Simulation summary

Formula  System  Functional  Remark  ¹⁷O hyperfine coupling (A_xx + A_yy + A_zz)/3 [MHz]  Anisotropic ¹⁷O hyperfine coupling constant b (A∥ = a + 2b) [MHz]  ¹⁷O NQCC [MHz]  Site spin magnetisation (Voronoi-cell integration) [electrons]
ferroelectric orthorhombic hafnia  substitutional F on the O site paired with H in an interstitial position, charge -1, spin 1/2, on the O site with 3 Hf at a mean 2.10 Å, about C1 symmetry, nucleus: O with 3 Hf at 2.07 to 2.15 Å, 2.07 Å from the atom with the most spin  PBEsol on HSE06 geometries  this charge is never the stable one; the electron may be partly the host's own  -8.32  -4.71  1.54  0.063